Calculated properties

According to PET-OMat-S (machine-learned potential), tetragonal Fe₂Mn₃ in P4/mmm has a lowest zone-centre optic mode frequency (negative when imaginary) of 88.28 cm⁻¹. At the GGA-PBEsol level, AgBr3 in R-3m shows a lowest zone-centre optic mode frequency (negative when imaginary) of 51.03 cm⁻¹. At the EAM (force field) level, orthorhombic Ni₅Ta in Cmmm (under biaxial strain of -2.25% in the (001) plane, other dimensions fixed) shows a lowest zone-centre optic mode frequency (negative when imaginary) of 151.1 cm⁻¹. According to GGA-PBEsol, RhCu7 in Fm-3m has a lowest zone-centre optic mode frequency (negative when imaginary) of 109.2 cm⁻¹, an EPC constant λ of 0.143 and a conduction-electron mean free path at 300 K of 17.47 nm. According to GGA-PBEsol, tetragonal RhBaSi₃ in I4mm has a lowest zone-centre optic mode frequency (negative when imaginary) of 136.5 cm⁻¹, a phonon-induced electrical resistivity parallel to the basal plane at 300 K of 23.83 μΩ-cm, a phonon resistivity ρph parallel to c at T = 300 K of 21.29 μΩ-cm, an EPC constant λ of 0.366 and a conduction-electron mean free path at 300 K of 8.790 nm. According to MACE-MPA-0 (machine-learned potential), trigonal Ca₂Au₂PBi in P3m1 (under 4 GPa) has a lowest zone-centre optic mode frequency (negative when imaginary) of 50.76 cm⁻¹. At the PET-OMAD-S (machine-learned potential) level, orthorhombic Pb₃Cd₂S₃Se₂ in Imm2 shows a lowest zone-centre optic mode frequency (negative when imaginary) of -39.36 cm⁻¹. At the GGA-PBEsol level, rhombohedral GaAl₂P₃ in R3 shows a lowest zone-centre optic mode frequency (negative when imaginary) of 88.95 cm⁻¹.